zircon-type yttrium orthovanadate, manganese-on-yttrium substitution, in the growth limit that most favours this defect by r2SCAN with HSE06 band edges (remark: further charges may be stable) -> E_f(q = +3, EF = E_VBM) -0.85 eV, E_f(q = 0, EF = E_VBM) 1.64 eV
monoclinic francium zirconium tungsten oxide Fr2ZrW3O12 (No. 5), niobium-on-zirconium substitution, in the growth limit that most favours this defect by r2SCAN with HSE06 band edges (remark: further charges may be stable) -> E_f(q = +1, EF = E_VBM) -3.90 eV
monoclinic Ti(SeO3)2 (No. 14), niobium-on-titanium substitution, in the growth limit that most favours this defect by r2SCAN with HSE06 band edges (remark: further charges may be stable) -> E_f(q = +1, EF = E_VBM) -2.43 eV, E_f(q = 0, EF = E_VBM) 1.06 eV
monoclinic silver indium tungstate (AgInW2O8) (No. 13), antisite indium on the silver sublattice, in the growth limit that most favours this defect by r2SCAN with HSE06 band edges (remark: further charges may be stable) -> E_f(q = +1, EF = E_VBM) -0.21 eV
tetragonal barium lanthanum scandium oxide BaLa2Sc2O7 (No. 136), yttrium-on-barium substitution, in the growth limit that most favours this defect by r2SCAN with HSE06 band edges (remark: further charges may be stable) -> E_f(q = +1, EF = E_VBM) -2.49 eV
chalcopyrite silver gallium telluride, manganese-on-gallium substitution, in the growth limit that most favours this defect by r2SCAN+rVV10 with HSE06 band edges (remark: further charges may be stable) -> E_f(q = 0, EF = E_VBM) 0.72 eV, E_f(q = -1, EF = E_VBM) 0.75 eV
monoclinic silver permanganate (AgMnO4) (No. 14), oxygen vacancy, defect on 4e at 0.2, 0.65, 0.09, at the chemical potentials of the phases the host would decompose to by r2SCAN with HSE06 band edges -> E_f(q = 0, EF = E_VBM) 1.57 eV
triclinic hafnium titanium oxide Hf7TiO16 (No. 1), oxygen self-interstitial, in the growth limit that most favours this defect by r2SCAN with HSE06 band edges (remark: further charges may be stable) -> E_f(q = +1, EF = E_VBM) 1.40 eV
monoclinic K2(OH)Br (No. 11), barium-on-potassium substitution, crystallographic site 2e at (0.21, 0.25, 0.97), synthesis conditions most favoring the defect by r2SCAN with HSE06 band edges (remark: further charges may be stable) -> E_f(q = +1, EF = E_VBM) -2.92 eV, E_f(q = 0, EF = E_VBM) 2.07 eV
monoclinic indium niobate (InNbO4) (No. 12), nickel-on-niobium substitution, in the growth limit that most favours this defect by r2SCAN with HSE06 band edges (remark: further charges may be stable) -> E_f(q = -3, EF = E_VBM) 11.96 eV
InTa(PO4)2(SO4) (Cc), Mg on In's site, in the growth that favours it most by r2SCAN with HSE06 band edges (remark: further charges may be stable) -> E_f(q = 0, EF = E_VBM) 1.15 eV
monoclinic SrTe2F10 (No. 15), fluorine self-interstitial, in the growth limit that most favours this defect by r2SCAN+rVV10 with HSE06 band edges -> E_f(q = +1, EF = E_VBM) -0.73 eV
rhombohedral rubidium samarium oxide RbSmO2 (No. 166), oxygen self-interstitial, in the growth limit that most favours this defect by r2SCAN with HSE06 band edges -> E_f(q = +2, EF = E_VBM) 1.14 eV, E_f(q = +1, EF = E_VBM) 0.86 eV
triclinic hafnium zirconium oxide Hf7ZrO16 (No. 2), fluorine-on-oxygen substitution, Wyckoff 2i, x = 0.24, y = 0.95, z = 0.36, growth conditions giving the defect its lowest formation energy by r2SCAN with HSE06 band edges (remark: further charges may be stable) -> E_f(q = 0, EF = E_VBM) 0.76 eV
monoclinic BaSc2Si3O10 (No. 11), lanthanum-on-barium substitution, in the growth limit that most favours this defect by r2SCAN with HSE06 band edges -> E_f(q = +1, EF = E_VBM) -3.63 eV, E_f(q = 0, EF = E_VBM) 1.89 eV, E_f(q = -1, EF = E_VBM) 7.85 eV
orthorhombic magnesium palladium platinum oxide MgPdPt2O6 (No. 65), iron-on-magnesium substitution, in equilibrium with the host's decomposition products by r2SCAN with HSE06 band edges -> E_f(q = +1, EF = E_VBM) 0.17 eV